## GaAs in #216, 60° perfect dislocation, Burgers vector 1/2⟨110⟩, line along ⟨110⟩, glide plane (111), core structure: glide set, with a 5/7 ring and a single period, dipole array with cores 20 Å apart
r2SCAN results
remark: not checked against measurements
lower end of the bond-angle range at the As core: 83 °
maximum bond angle at the As core: 137 °
(ΔV/V_bulk)_min of the atomic Voronoi cells at the As core: -7.4 %
max[(V_Voronoi − V_bulk)/V_bulk] over atoms at the As core: 10.9 %

## Fe-substituted polar orthorhombic Hf0.5Zr0.5O2 with Fe on 6.25% of cation sites and 1.56% of the O sites vacant to compensate it, stress-free, single Hf15Zr15Fe2O63 special quasirandom structure, collective polarization reversal through the Pbcm intermediate with oxygen crossing the cation planes
PBEsol results
remark: the same calculation in r2SCAN+rVV10 missed its lab check; real films switch at far lower fields
intrinsic coercive field from max. dE/dP along the path, forward switching: 14.5 MV/cm
intrinsic coercive field from the maximum slope of the switching path, backward: 14.5 MV/cm

## zinc-blende GaP in #216, phosphorus vacancy defect (Vac(P)), minimum-energy configuration at every charge state
r2SCAN results
remark: not checked against measurements
ΔV_rel (q = -1, E_F = E_V): -20.3 Å^3
V_rel (q = -1, E_F = CBM): -17.2 Å^3
minimum dE_f/dε over defect orientations for biaxial tensile strain in the (001) plane, q = -1, E_F at the VBM: 31 meV/%
(dE_f/dε_∥)_max over orientations, (001) biaxial strain, tension positive, q = -1, E_F = E_VBM: 320 meV/%
strain derivative of the defect formation energy for uniaxial stress along [110] (tensile strain positive), charge state -1, E_F at the VBM, minimum over defect orientations: 15 meV/%
maximum strain derivative of the defect formation energy over orientations, uniaxial tension along [110], charge state -1, Fermi level at the VBM: 157 meV/%

## Ruddlesden-Popper-type Ba3Zr2O7, (001) film at -2% biaxial strain, space group Ccce, the ideal Ruddlesden-Popper cell's axes a ≤ b
PBEsol results
remark: not checked against measurements
a-axis length: 4.098 Å
cell length b: 4.098 Å
c-axis length: 22.060 Å
cell volume divided by the number of formula units: 185.24 Å^3
mean metal–anion–metal bridging angle between octahedra: 169.3 °

## zinc-blende Si0.5Ge0.5 in #216, silicon-site yttrium (Y(Si)), an ordered alloy, charge -1, atom: Ge with 3 Si at 2.38 to 2.39 Å and 1 Y at 2.79 Å, 2.8 Å from the defect
HSE06 ΔSCF on r2SCAN geometries results
remark: such values missed their lab check; one k-point can split like atoms by about 0.3 eV
Ge 2p XPS chemical shift relative to the defect-free host: -0.88 eV

## a 6-atom Cu cluster on Si(100)-(2×1), with one OH and one H on each dimer, and every OH on the same side of the row
r2SCAN+rVV10 results
remark: this method missed its lab check; reactions weren't searched for, so a lower one may exist
energy of the surface-bond-breaking configuration relative to the lowest-energy intact configuration: -0.95 eV

## pristine Mo(110), reaction AlEt3 → C6H14Al* + H* (by C-H scission; AlEt3 = triethylaluminium) at a full inhibitor layer of butanethiol (bound by BuSH → C4H9S* + ½ H2; 5.9 per nm²), 1.54 nm² supercell, gas pressure 10 Pa
transition-state theory on r2SCAN+rVV10 results
remark: not checked against measurements; a structure isn't fully relaxed; from a constrained structure, not a true saddle; the inhibitors move aside, over an unknown barrier; with estimated vibrations
E_a(from adsorbed state, 250 °C) in the Arrhenius rate law: 2.92 eV
log10 of the pre-exponential factor for the reaction from the adsorbed state in s⁻¹ at 250 °C: 10.7
log10 of the first-order rate constant for reaction of the adsorbed species, in s⁻¹, at 250 °C: -17.5
log10 of the reactive uptake coefficient at 250 °C: -30.7

## SiHCl3 adsorbed on α-cristobalite SiO2(101) with 4.9 Si-CH3 per nm², coverage 0.61 per nm², intact
r2SCAN+rVV10 results
shortest nonbonded H···O distance between adsorbate H and surface O: 2.60 Å
maximum change in Si–Cl bond length upon adsorption: 0.006 Å
maximum change in Si–H bond length upon adsorption: -0.004 Å

## zinc-blende ZnTe, tellurium-site antimony (Sb(Te))
HSE06 results
remark: spin-orbit coupling matters here, and is left out; not converged with the cell's size; not checked against measurements
transition level ε(0/-) measured from the VBM: 0.46 eV
transition level ε(0/-) measured down from the CBM: 1.86 eV

## wz-GaN with a cation-site B concentration of 4.17%, (0001) film, -3% epitaxial strain, one Ga46B2N48 SQS supercell, single-domain state
r2SCAN+rVV10 results
remark: this method missed its lab check
effective piezoelectric coefficient d33,f of a clamped film along the film normal: 0.82 pm/V

## the gas-phase dissociative ionization e⁻ + TiCl3(NHtBu) → TiCl2(NHtBu) + Cl⁺ + 2 e⁻
B2GP-PLYP-D3(BJ)//ωB97X-D3(BJ) results
remark: not checked against measurements
thermochemical threshold at 0 K: 17.18 eV

## adsorbed Os atom on Al-terminated OsAl(111) (CsCl type), ideal bulk truncation, energetically most favorable termination
RPBE results
remark: not checked against measurements; this ideal face wouldn't be stable in equilibrium; uses lower magnetic states in which it wasn't relaxed
effective formation energy with chemical potentials set by the stoichiometric bulk crystal at 300 °C: -0.26 eV

## lithium-intercalated graphite (LiC6), at the r2SCAN equilibrium geometry
r2SCAN + Boltzmann transport with a constant relaxation time results
remark: this method missed its lab check on Hall coefficients for a constant mean free path; so anisotropic that a polycrystal's value can lie far from the mean
ordinary Hall coefficient R_0 at 295 K in a weak field parallel to a (negative for electron-like carriers): -2.73 ×10⁻¹⁰ m³/C
weak-field ordinary Hall constant at 295 K for a c-axis field (positive if hole-like): 0.520 ×10⁻¹⁰ m³/C
direction-averaged ordinary low-field Hall coefficient R_H at 295 K (negative for electrons): -1.64 ×10⁻¹⁰ m³/C

## hexagonal Cu3P, at the r2SCAN equilibrium geometry
PBEsol results
specific Sharvin conductance, (0001) plane: 0.116 ×10¹⁵ S/m²
specific Sharvin conductance, (10-10) plane: 0.134 ×10¹⁵ S/m²
specific Sharvin conductance, (11-20) plane: 0.135 ×10¹⁵ S/m²
specific Sharvin conductance, (10-11) plane: 0.130 ×10¹⁵ S/m²

## surface reaction CHNH_ads → HCN_ads + H_ads on HfN(100), Hf/N termination
optB88-vdW//rev-vdW-DF2 results
remark: not checked against measurements; the program warned about an electronic state
reaction energy with each species adsorbed separately: -0.03 eV

## the reaction Rh(CH2CHCHCH2)* + O* → Rh(CH2CHCCH2)* + OH* on Rh(111)
rev-vdW-DF2 results
remark: this method missed its lab check
activation barrier with respect to the separately adsorbed reactants: 1.35 eV